Formula	Symmetry	Case	Theory	Remark	Result
orthorhombic ZnAl2	Immm, no. 71	-	RPBE	-	density of states within about 0.4 eV of the Fermi level 0.346 states/eV per atom
InAl2P2As	P3m1	neutral P vacancy (next to 3 Al and 1 In), 24-atom cell, from the pure elements	GGA-PBE	doubtful: it includes the strain energy of another functional's geometry	formation energy 3.0 eV